Simulation summary

According to MS-PBEl, orthorhombic ordered SrPdSi0.5Ge2.5 (Amm2) (remark: doubtful: it includes the strain energy of another functional's geometry) has an energy of mixing from SrPdSi3 and SrPdGe3 in the I4mm structure of 8.294 meV/atom.
At the PET-MAD-S 1.6 (machine-learned potential) level, monoclinic SrPdSi2Ge (C2) shows an energy of mixing from SrPdSi3 and SrPdGe3 in the I4mm structure of 12.04 meV/atom.